Computed values

amorphous SbSe (atomic ratio Sb:Se = 28:72) was studied in r2SCAN+rVV10 (remark: a learned potential made the glass; this method failed its lab check; its conductivities tend to be low), where its Allen–Feldman thermal conductivity κ<sub>AF</sub> at 300 K equals 0.155 W/m-K and its 300 K thermal diffusivity equals 0.117 mm²/s.

amorphous Si53Al47 oxynitride with 39% N was studied in r2SCAN+rVV10 (remark: a learned potential made the glass; this method failed its lab check; its conductivities tend to be low), where its Allen–Feldman thermal conductivity κ<sub>AF</sub> at 300 K equals 1.28 W/m-K and its 300 K thermal diffusivity equals 0.584 mm²/s.

Within r2SCAN+rVV10, amorphous Si<sub>32.5</sub>Li<sub>1.7</sub>O<sub>65.8</sub> (remark: a learned potential made the glass; this method failed its lab check; its conductivities tend to be low) is found to have an Allen–Feldman thermal conductivity κ<sub>AF</sub> at 300 K of 0.965 W/m-K and a 300 K thermal diffusivity of 0.575 mm²/s.

amorphous Sn<sub>18.3</sub>Zn<sub>11.3</sub>W<sub>5.6</sub>O<sub>64.8</sub> was studied in r2SCAN+rVV10 (remark: a learned potential made the glass; this method failed its lab check; its conductivities tend to be low), where its Allen–Feldman thermal conductivity κ<sub>AF</sub> at 300 K equals 0.677 W/m-K and its 300 K thermal diffusivity equals 0.284 mm²/s.

amorphous In<sub>14.1</sub>Al<sub>8.5</sub>Si<sub>7.4</sub>Sn<sub>7.1</sub>O<sub>62.9</sub> was studied in r2SCAN+rVV10 (remark: a learned potential made the glass; this method failed its lab check; its conductivities tend to be low), where its Allen–Feldman thermal conductivity κ<sub>AF</sub> at 300 K equals 0.731 W/m-K and its 300 K thermal diffusivity equals 0.309 mm²/s.

amorphous Zn<sub>20</sub>Ge<sub>10.4</sub>Si<sub>9.6</sub>O<sub>60</sub> was studied in r2SCAN+rVV10 (remark: a learned potential made the glass; this method failed its lab check; its conductivities tend to be low), where its Allen–Feldman thermal conductivity κ<sub>AF</sub> at 300 K equals 0.666 W/m-K and its 300 K thermal diffusivity equals 0.282 mm²/s.

Within r2SCAN+rVV10, amorphous Si<sub>26.6</sub>Al<sub>5.5</sub>Na<sub>4.4</sub>O<sub>63.6</sub> (remark: a learned potential made the glass; the cells have voids; this method failed its lab check; its conductivities tend to be low) is found to have an Allen–Feldman thermal conductivity κ<sub>AF</sub> at 300 K of 0.890 W/m-K and a 300 K thermal diffusivity of 0.519 mm²/s.

amorphous Sn29In28Ga26Si17 oxide was studied in r2SCAN+rVV10 (remark: a learned potential made the glass; this method failed its lab check; its conductivities tend to be low), where its Allen–Feldman thermal conductivity κ<sub>AF</sub> at 300 K equals 0.676 W/m-K and its 300 K thermal diffusivity equals 0.290 mm²/s.

Within r2SCAN+rVV10, amorphous Hf<sub>23.4</sub>Al<sub>9.4</sub>Zr<sub>2.1</sub>O<sub>65.1</sub> (remark: a learned potential made the glass; this method failed its lab check; its conductivities tend to be low) is found to have an Allen–Feldman thermal conductivity κ<sub>AF</sub> at 300 K of 0.879 W/m-K and a 300 K thermal diffusivity of 0.341 mm²/s.

amorphous GaGeSe (atomic ratio Ga:Ge:Se = 28:28:44) was studied in r2SCAN+rVV10 (remark: a learned potential made the glass; this method failed its lab check; its conductivities tend to be low), where its Allen–Feldman thermal conductivity κ<sub>AF</sub> at 300 K equals 0.253 W/m-K and its 300 K thermal diffusivity equals 0.164 mm²/s.

amorphous Al<sub>15.9</sub>Si<sub>15.2</sub>P<sub>4.2</sub>O<sub>64.7</sub> was studied in r2SCAN+rVV10 (remark: a learned potential made the glass; this method failed its lab check; its conductivities tend to be low), where its Allen–Feldman thermal conductivity κ<sub>AF</sub> at 300 K equals 0.961 W/m-K and its 300 K thermal diffusivity equals 0.501 mm²/s.

Within r2SCAN+rVV10, amorphous Hf<sub>24.4</sub>Al<sub>6.5</sub>Zr<sub>3.4</sub>O<sub>65.6</sub> (remark: a learned potential made the glass; this method failed its lab check; its conductivities tend to be low) is found to have an Allen–Feldman thermal conductivity κ<sub>AF</sub> at 300 K of 0.844 W/m-K and a 300 K thermal diffusivity of 0.335 mm²/s.